## MoI3 adsorbed on Si-terminated tetragonal MoSi2(112)
optB88-vdW//rev-vdW-DF2 results
remark: the same calculation in rev-vdW-DF2 missed its lab check on binding energies
Gibbs adsorption energy within the harmonic approximation at 200 °C and 10 Pa: -3.88 eV
Gibbs adsorption energy within the harmonic approximation at 300 °C and 10 Pa: -3.58 eV
Gibbs adsorption energy within the harmonic approximation at 400 °C and 10 Pa: -3.28 eV